First-principles data

formula	space group	case	theory	result
trigonal Ga3Se2S	P3m1	-	r2SCAN+D3(BJ)	calculated maximum gap around the Fermi energy 1.460 eV; calculated gap between the highest occupied and lowest unoccupied levels 1.460 eV
tetragonal Ag6SiSO8	I4_1/amd	gold on the silver site (4-fold site), 1 in every 12 substituted	r2SCAN	calculated maximum gap around the Fermi energy 0.963 eV